Simulation summary

At the DFT-PBEsol level, orthorhombic LiMgN (lithium magnesium nitride) (space group #62) shows a maximum first-shell Mg–neighbour separation r_max of 2.157 Å.
At the DFT-PBE level, tetragonal Ge1 S4 Si1 (space group #82) (+2.4% uniaxial deformation along [110]) shows an elastic strain energy of 1.012 meV per atom and a longitudinal stress in uniaxial tension (+) or compression (−) of 0.558 GPa.
At the DFT-PBEsol level, δ-AuSn (at 2 GPa) shows a lattice parameter a of 4.302 Å, a lattice parameter c of 5.510 Å, a density of 11.87 g cm⁻³, a mean nearest-neighbor separation of 2.798 Å, a d_min(Au–first shell) of 2.755 Å and a maximum first-shell Au–neighbour separation r_max of 2.840 Å. Experiment gives AuSn (NiAs (B8) type, P63/mmc) at ambient pressure a = 4.323, c = 5.523 Å (powder, X-ray diffraction). Experiment gives AuSn (P63/mmc) at ambient pressure a density of 11.833 g/cm³ (287.8 K, specific gravity of alloy at this composition).
According to DFT-PBEsol, rhombohedral Al1 Ga2 In1 O6 (space group #146) ((0001) in-plane biaxial strain of -3%) has a lattice parameter a of 4.926 Å, a lattice parameter c of 13.97 Å, a density of 6.402 g cm⁻³, a mean nearest-neighbor separation of 1.907 Å, a d_min(O–first shell) of 1.882 Å and a maximum first-shell O–neighbour separation r_max of 2.241 Å.
At the PET-OMat-S (machine-learned potential) level, orthorhombic Co1 Fe2 Ni8 Pt1 (space group #38) (-3.6% uniaxial deformation along [001]) shows an elastic strain energy of 13.10 meV per atom and a longitudinal stress in uniaxial tension (+) or compression (−) of -10.92 GPa.
At the DFT-PBEsol level, an atomically thin sheet of Bi2Te3 (bismuth(III) telluride) (uniaxially strained by +3% along a shortest lattice vector, transverse dimensions unchanged) shows an elastic strain energy of 4.841 meV per atom and a 2D uniaxial stress σ (positive in tension) of 1.566 N/m.
According to DFT-PBEsol, tetragonal Ge2 La1 Ni2 (space group #139) has a mean atomic volume of 16.9 A^3/atom.
At the HSE06@PBE level, β-zirconium(IV) molybdate ((010) in-plane biaxial strain of -3%) shows a calculated E_g^dir of 4.779 eV.